Computed values

Crystal & Space group & measured & Functional & Remark & Formation energy per atom [eV per atom] \\
\hline
SrO3 & No. 41 & - & GGA-PBEsol & - & -1.47 \\
PdNbTa2 & No. 123 & - & r²SCAN+SOC & - & -0.11 \\
CdSnS2 & No. 5 & - & TM & doubtful: it relaxed to a cell whose proportions differ from the given one's by over 8% & -0.53 \\
Ga2Al2N2AsSb & No. 25 & - & WC & doubtful: it includes the strain energy of another functional's geometry & -0.28 \\
CuSr2I6 & No. 12 & - & LDA & doubtful: it includes the strain energy of another functional's geometry & -1.46 \\
LiO2Cl & No. 15 & - & r²SCAN & - & -0.74 \\
Sb2S3 & No. 2 & Sb2S3 (stibnite, Pnma): formation enthalpy = -151.4 kJ/mol (298.15 K) & LDA & doubtful: it includes the strain energy of another functional's geometry & -0.26 \\
Ta2Te & No. 129 & - & rVV10 & - & -0.15 \\
MgAs2O6 & No. 162 & - & r²SCAN & - & -1.82 \\
Zr2N & No. 164 & - & GGA-PBEsol & - & -1.32 \\
Ga3InN3As & No. 156 & - & optB88-vdW & - & -0.29 \\
Pb3HgSTe3 & No. 160 & - & GGA-PBEsol & - & -0.16 \\
LiNaRb2Br4 & No. 99 & - & HSE & - & -1.79 \\
SnTl2ZnSb4 & No. 121 & - & HSE & - & -0.01 \\
TaAu5 & C2/m & - & GGA-PBEsol & - & -0.01 \\
rhombohedral BS & - & - & SG4 & doubtful: it includes the strain energy of another functional's geometry & -0.41 \\
Al6PtCuRu4 & No. 12 & - & rev-vdW-DF2 & - & -0.72 \\
LuHgOS & Cmme & - & r²SCAN & - & -1.89 \\
In2Ga2P3Bi & No. 160 & - & PET-OMAD-S (machine-learned potential) & - & -0.13 \\
Cd5Se4Te & No. 139 & - & BEEF-vdW & doubtful: it includes the strain energy of another functional's geometry & -0.42 \\
BiMg4SbN6 & No. 8 & - & AM05 & - & -0.30 \\
SnPb4S5 & No. 139 & - & HSE & - & -0.52 \\
Bi2LaO4I & No. 123 & - & r²SCAN & - & -2.08 \\
W3ZrS7Se & No. 156 & - & r²SCAN+rVV10 & - & -0.86 \\
Mg2PtRhCu4 & I4/mmm & - & rMS-RPBEl & - & -0.27 \\
PdIr2Ba & No. 160 & - & r²SCAN+rVV10 & - & -0.17 \\
VAlO4 & No. 63 & - & GGA-PBEsol & - & -2.69 \\
RbCu3TeSe & P3m1 & - & GGA-PBEsol & - & -0.27 \\
ZnEuSi & No. 194 & - & GGA-PBEsol & - & -0.57 \\
Ga2CuPd & No. 123 & - & GGA-PBEsol & - & -0.32 \\
ZnSbTe & No. 31 & - & HSE & - & -0.05 \\
Zn4CaSe4Te & No. 44 & - & r²SCAN & - & -0.98 \\